Calculated properties

According to PBE0-D3(BJ)/SMD//B3LYP-D4 with no outer waters and a literature proton hydration energy, the aqueous equilibrium [MoOCl(OH)3(H2O)]⁻ + Cl⁻ + H⁺ ⇌ [MoOCl2(OH)2(H2O)]⁻ + H2O (remark: not checked against measurements, and ωB97M-V/SMD's mean absolute error on binding constants is 8.1 log units) has a log K value for the reaction at 25 °C of 10.9. According to PBE0-D3(BJ)/SMD//B3LYP-D4 with no outer waters and a literature proton hydration energy, the proton-assisted ligand exchange of aqueous [Hf(OH)₄(H₂O)₂] with Cl⁻ ([Hf(OH)₄(H₂O)₂] + Cl⁻ + H⁺ ⇌ [HfCl(OH)₃(H₂O)₂] + H₂O) (remark: not checked against measurements, and ωB97M-V/SMD's mean absolute error on binding constants is 8.1 log units) has a log K value for the reaction at 25 °C of 12.5. According to PBE0-D3(BJ)/SMD//B3LYP-D4 with no outer waters, the aqueous equilibrium [WO4]²⁻ + C6H8O7 ⇌ [WO2(C6H5O7)(OH)]²⁻ + H2O (ligand, in any protonation state: citrate) (remark: not checked against measurements, and ωB97M-V/SMD's mean absolute error on binding constants is 8.1 log units) has a log K value for the reaction at 25 °C of 18.0. According to PBE0-D3(BJ)/SMD//B3LYP-D4 with no outer waters, the aqueous equilibrium [Ge(OH)6]²⁻ + C4H6O6 ⇌ [Ge(C4H3O6)(OH)3]²⁻ + 3 H2O (ligand, in any protonation state: L-tartrate) (remark: not checked against measurements, and ωB97M-V/SMD's mean absolute error on binding constants is 8.1 log units) has a log K value for the reaction at 25 °C of 30.1.